DFT results

SrAuScSe3 in P2_1/m
functional: r2SCAN
elastic constant (C44): 26.1 GPa
elastic constant (C55): 17.9 GPa
elastic constant (C66): 40.7 GPa
elastic constant (C15): -6.7 GPa
elastic constant (C25): 3.2 GPa
elastic constant (C35): 6.2 GPa

CaMgSe2 in R-3m
functional: r2SCAN
elastic constant (C11): 106 GPa
elastic constant (C12): 34.6 GPa
elastic constant (C13): 34.0 GPa
elastic constant (C33): 109 GPa
elastic constant (C44): 39.1 GPa
elastic constant (C14): 0.6 GPa

Sr2CuRuO6 in Cm
functional: r2SCAN
elastic constant (C11): 246 GPa
elastic constant (C12): 94.3 GPa
elastic constant (C13): 103 GPa
elastic constant (C22): 250 GPa
elastic constant (C23): 88.8 GPa
elastic constant (C33): 254 GPa

Cu6ZnGa in P-6m2
functional: r2SCAN
elastic constant (C11): 224 GPa
elastic constant (C12): 135 GPa
elastic constant (C13): 91.6 GPa
elastic constant (C33): 267 GPa
elastic constant (C44): 44.1 GPa

ZnGa in Cmcm
functional: r2SCAN
elastic constant (C11): 127 GPa
elastic constant (C12): 39.5 GPa
elastic constant (C13): 70.0 GPa
elastic constant (C22): 132 GPa
elastic constant (C23): 55.4 GPa
elastic constant (C33): 81.9 GPa

HfNb5C6 in C2/m
functional: r2SCAN
elastic constant (C11): 570 GPa
elastic constant (C12): 153 GPa
elastic constant (C13): 179 GPa
elastic constant (C22): 574 GPa
elastic constant (C23): 178 GPa
elastic constant (C33): 547 GPa

C22H16F6O2S2 in P-1
functional: r²SCAN+rVV10
elastic constant (C11): 19.4 GPa
elastic constant (C12): 9.4 GPa
elastic constant (C13): 11.3 GPa
elastic constant (C22): 13.8 GPa
elastic constant (C23): 9.4 GPa
elastic constant (C33): 17.4 GPa

KEuPdO3 in C2/m
functional: r2SCAN
elastic constant (C44): 26.0 GPa
elastic constant (C55): 30.9 GPa
elastic constant (C66): 63.2 GPa
elastic constant (C15): 17.3 GPa
elastic constant (C25): 5.0 GPa
elastic constant (C35): 2.7 GPa

SrSc2(SeO3)4 in P-1
functional: r2SCAN
elastic constant (C44): 28.4 GPa
elastic constant (C55): 23.2 GPa
elastic constant (C66): 27.9 GPa
elastic constant (C14): -4.0 GPa
elastic constant (C15): -0.1 GPa
elastic constant (C16): -1.3 GPa

Ba2PdCuBi2 in P-6m2
functional: r²SCAN+rVV10
elastic constant (C11): 94.8 GPa
elastic constant (C12): 53.6 GPa
elastic constant (C13): 23.5 GPa
elastic constant (C33): 66.3 GPa
elastic constant (C44): 25.0 GPa

Mn4As3P in Pmm2
functional: r2SCAN
elastic constant (C11): 129 GPa
elastic constant (C12): 38.0 GPa
elastic constant (C13): 55.7 GPa
elastic constant (C22): 120 GPa
elastic constant (C23): 37.2 GPa
elastic constant (C33): 128 GPa

beta-Zn2V2O7
functional: r2SCAN
remark: elastically unstable
elastic constant (C11): 108 GPa
elastic constant (C12): 93.3 GPa
elastic constant (C13): 98.9 GPa
elastic constant (C22): 174 GPa
elastic constant (C23): 114 GPa
elastic constant (C33): 212 GPa

L12 ZrIr3 in Pm-3m
functional: r2SCAN
elastic constant (C11): 441 GPa
elastic constant (C12): 215 GPa
elastic constant (C44): 214 GPa

CrCo6Al5 in Cmmm
functional: r2SCAN
elastic constant (C44): 149 GPa
elastic constant (C55): 153 GPa
elastic constant (C66): 52.5 GPa

Pd(BF4)2 in C2/m
functional: r²SCAN+rVV10
elastic constant (C44): 17.0 GPa
elastic constant (C55): 24.1 GPa
elastic constant (C66): 4.8 GPa
elastic constant (C15): -17.5 GPa
elastic constant (C25): -6.7 GPa
elastic constant (C35): -0.2 GPa

Cu2RhTeO6 in P-1
functional: r2SCAN
elastic constant (C24): 6.1 GPa
elastic constant (C25): 1.2 GPa
elastic constant (C26): -1.6 GPa
elastic constant (C34): 18.0 GPa
elastic constant (C35): 24.3 GPa
elastic constant (C36): -4.2 GPa

NZP-type CsHf2(PO4)3
functional: r2SCAN
elastic constant (C11): 158 GPa
elastic constant (C12): 70.9 GPa
elastic constant (C13): 107 GPa
elastic constant (C33): 233 GPa
elastic constant (C44): 92.3 GPa
elastic constant (C14): -13.5 GPa

K3Na8Fe(NO3)2(SO4)6·6H2O in R-3
functional: r²SCAN+U+rVV10
elastic constant (C15): 0.5 GPa

In4Se3 in Pnnm
functional: r²SCAN+rVV10
elastic constant (C44): 28.1 GPa
elastic constant (C55): 17.4 GPa
elastic constant (C66): 18.7 GPa

MgV4O4(PO4)4 in P-1
functional: r²SCAN+U
elastic constant (C44): 86.7 GPa
elastic constant (C55): 61.5 GPa
elastic constant (C66): 77.9 GPa
elastic constant (C14): -12.6 GPa
elastic constant (C15): 20.0 GPa
elastic constant (C16): -3.8 GPa

CuGaCr4Te8 in F-43m
functional: r²SCAN+rVV10
elastic constant (C11): 92.6 GPa
elastic constant (C12): 45.2 GPa
elastic constant (C44): 31.2 GPa

SrAg2Sb2 in P4/nmm
functional: r²SCAN+rVV10
elastic constant (C11): 82.2 GPa
elastic constant (C12): 53.5 GPa
elastic constant (C13): 46.4 GPa
elastic constant (C33): 98.4 GPa
elastic constant (C44): 20.6 GPa
elastic constant (C66): 20.5 GPa

Y3Cu4Ge2 in P-62m
functional: r2SCAN
elastic constant (C11): 138 GPa
elastic constant (C12): 67.0 GPa
elastic constant (C13): 70.9 GPa
elastic constant (C33): 171 GPa
elastic constant (C44): 72.6 GPa

Ba3Dy4O9 in R32
functional: r2SCAN
elastic constant (C11): 194 GPa
elastic constant (C12): 88.5 GPa
elastic constant (C13): 59.8 GPa
elastic constant (C33): 211 GPa
elastic constant (C44): 40.7 GPa
elastic constant (C14): -4.4 GPa

Ca4Bi3 in I-43d
functional: r²SCAN+rVV10
elastic constant (C11): 74.1 GPa
elastic constant (C12): 21.6 GPa
elastic constant (C44): 14.9 GPa

Ba3Mg2P4 in C2/m
functional: r²SCAN+rVV10
elastic constant (C44): 32.9 GPa
elastic constant (C55): 32.0 GPa
elastic constant (C66): 29.8 GPa
elastic constant (C15): 2.2 GPa
elastic constant (C25): -5.3 GPa
elastic constant (C35): 5.0 GPa

Ti2V2N3 in C2/m
functional: r2SCAN
elastic constant (C46): -14.7 GPa

YBi2O4Te in P4/mmm
functional: r2SCAN
elastic constant (C11): 137 GPa
elastic constant (C12): 94.5 GPa
elastic constant (C13): 29.6 GPa
elastic constant (C33): 77.7 GPa
elastic constant (C44): 23.2 GPa
elastic constant (C66): 77.4 GPa

Sn5AsSe4 in I4/m
functional: r²SCAN+rVV10
elastic constant (C16): 20.0 GPa

Fe5Ir in P4/mmm
functional: r2SCAN
elastic constant (C11): 281 GPa
elastic constant (C12): 149 GPa
elastic constant (C13): 169 GPa
elastic constant (C33): 284 GPa
elastic constant (C44): 112 GPa
elastic constant (C66): 129 GPa

C12H18Cd3N12O2S4 in P-1
functional: r²SCAN+rVV10
elastic constant (C11): 49.3 GPa
elastic constant (C12): 8.9 GPa
elastic constant (C13): 5.3 GPa
elastic constant (C22): 17.7 GPa
elastic constant (C23): 6.5 GPa
elastic constant (C33): 32.1 GPa

SnVO4 in Cmmm
functional: r²SCAN+U
elastic constant (C11): 492 GPa
elastic constant (C12): 25.0 GPa
elastic constant (C13): 185 GPa
elastic constant (C22): 462 GPa
elastic constant (C23): 151 GPa
elastic constant (C33): 452 GPa